Simulation summary

* trigonal AuCuSn2 (space group P-3m1, No. 164), (10-10) face, t_film = 11.0 Å: PET-OMat-S (machine-learned potential) E_surf 0.6 J m-2
* 2H-GaP, (10-10) face, t_film = 13.4 Å: rSCAN (remark: doubtful: it includes the strain energy of another functional's geometry) E_surf 0.8 J m-2 [experiment: GaP (zinc-blende, F-43m): surface energy 1.9 J/m² ((110) face)]
* trigonal HfNbCrN3 (space group P3m1, No. 156), (11-20) face, t_film = 9.5 Å: r²SCAN (remark: doubtful: it includes the strain energy of another functional's geometry) E_surf 2.4 J m-2
* B2 CoTi, (110) face, t_film = 4.2 Å: EAM (force field) E_surf 1.7 J m-2
* beta-WP2, (010) face, t_film = 11.1 Å: PET-OMAD-S (machine-learned potential) E_surf 1.4 J m-2
* NiWO4 (space group P2/c), (001) surface, 9.9 Å film: PBE+U (remark: doubtful: it includes the strain energy of another functional's geometry) E_surf 1.2 J m-2
* alpha-cristobalite SiO2, (100) face, t_film = 7.5 Å: r²SCAN E_surf 0.6 J m-2 [experiment: SiO2 (amorphous): mean surface energy 0.259 J/m² (296 K, surface in air, HF solution calorimetry)]
* cubic BN, (110) face, t_film = 6.4 Å: MACE-MPA-0 (machine-learned potential) E_surf 2.8 J m-2
* orthorhombic TiMo2 (space group Fmmm, No. 69), (010) face, t_film = 11.4 Å: GGA-PBE E_surf 2.4 J m-2
* FeIr3 (space group Pm-3m), (111) surface, 8.7 Å film: GGA-PBE (remark: doubtful: it includes the strain energy of another functional's geometry) E_surf 2.3 J m-2
* rock-salt PbSe, (001) face, t_film = 15.3 Å: PW91 (remark: doubtful: it includes the strain energy of another functional's geometry) E_surf 0.2 J m-2
* trigonal Li2F (space group P-3m1, No. 164), (11-20) face, t_film = 5.8 Å: r²SCAN (remark: doubtful: it includes the strain energy of another functional's geometry) E_surf 0.5 J m-2
* ThCr2Si2-type LaPd2As2, (100) face, t_film = 8.5 Å: r2SCAN+SOC (remark: doubtful: it includes the strain energy of another functional's geometry) E_surf 1.1 J m-2
* scheelite-type HfGeO4, (001) face, t_film = 7.8 Å: DFT-LDA (remark: doubtful: it includes the strain energy of another functional's geometry) E_surf 1.5 J m-2
* rhombohedral NaKCl2 (space group R-3m, No. 166), (11-20) face, t_film = 4.3 Å: DFT-LDA (remark: doubtful: it includes the strain energy of another functional's geometry) E_surf 0.3 J m-2
* hexagonal MgYAg (space group P-62m, No. 189), (10-10) face, t_film = 19.6 Å: MACE-MPA-0 (machine-learned potential) E_surf 1.0 J m-2
* tetragonal MnAu4 (space group I4/m, No. 87), (110) face, t_film = 13.7 Å: r²SCAN (remark: doubtful: it includes the strain energy of another functional's geometry) E_surf 1.2 J m-2
* Si2C (space group Fd-3m), (001) surface, 6.1 Å film: PET-OMAD-S (machine-learned potential) E_surf 0.9 J m-2
* tetragonal WMoGeSi3 (space group P4mm, No. 99), (110) face, t_film = 4.6 Å: MACE-MPA-0 (machine-learned potential) E_surf 1.7 J m-2
* orthorhombic Ni2InSb (space group Pmn21, No. 31), (100) face, t_film = 3.8 Å: GGA-PBE (remark: doubtful: it includes the strain energy of another functional's geometry) E_surf 0.8 J m-2
* cubic HfSiO4 (space group F-43m, No. 216), (110) face, t_film = 11.7 Å: RPBE (remark: doubtful: it includes the strain energy of another functional's geometry) E_surf 1.5 J m-2
* tetragonal NbW2CrP2 (space group P4mm, No. 99), (110) face, t_film = 6.8 Å: GGA-PBE (remark: doubtful) E_surf 1.7 J m-2
* cubic Ni (space group Fm-3m, No. 225), (111) face, t_film = 9.9 Å: EAM (force field) E_surf 1.4 J m-2 [experiment: Ni (Fm-3m): mean surface energy 2.385 J/m² (high temperature, printed temperature unit doubtful)]
* trigonal TaNb2C3 (space group P-3m1, No. 164), (10-10) face, t_film = 11.0 Å: DFT-LDA (remark: doubtful: it includes the strain energy of another functional's geometry) E_surf 3.7 J m-2
* orthorhombic BaAg2TiSe4 (space group I222, No. 23), (001) face, t_film = 4.2 Å: DFT-LDA (remark: doubtful: it includes the strain energy of another functional's geometry) E_surf 0.5 J m-2
* anatase-type ZrO2, (001) face, t_film = 8.1 Å: PW91 (remark: doubtful: it includes the strain energy of another functional's geometry) E_surf 1.1 J m-2 [experiment: ZrO2 (monoclinic, P21/c): mean surface energy 1.9 J/m² (surface enthalpy, derived from experimental data)]
* tetragonal Pb2MgSeTe2 (space group I4mm, No. 107), (110) face, t_film = 6.3 Å: r²SCAN E_surf 0.2 J m-2
* hexagonal NaMo3Se3 (space group P63/m, No. 176), (0001) face, t_film = 6.8 Å: SevenNet-0+D3(BJ) (machine-learned potential) E_surf 1.2 J m-2
* cubic VCoSi (space group F-43m, No. 216), (110) face, t_film = 7.7 Å: GGA-PBEsol (remark: doubtful: it includes the strain energy of another functional's geometry) E_surf 3.1 J m-2
* Ni2B (space group I4/mcm), (100) surface, 5.0 Å film: GGA-PBE E_surf 2.5 J m-2
* monoclinic Cu2InAlO4 (space group C2/m, No. 12), (010) face, t_film = 7.5 Å: SevenNet-l3i5+D3(BJ) (machine-learned potential) E_surf 1.1 J m-2
* Cu2Sb-type Mn2As, (001) face, t_film = 12.6 Å: GGA-PBEsol (remark: doubtful: it includes the strain energy of another functional's geometry) E_surf 1.4 J m-2